Computed values

According to HSE06 on r²SCAN geometries, an O atom (bonded to 2 In and 2 Zn; 2.87 Å from the defect) at interstitial H (charge -1; as a hydroxyl; nearest metals Zn at 2.6 Å, In at 2.7 Å, In at 2.7 Å, In at 2.7 Å and In at 2.9 Å) in amorphous InGaZnO₄ cooled from the melt at 270 K/ps (remark: such values missed their lab check; a learned potential made the glass; it may ionize in a larger cell; metals trap two of the electrons, and in HSE06 such forms are almost never as stable as charge +1) has a nuclear quadrupole coupling constant C_Q of ¹⁷O of -1.83 MHz.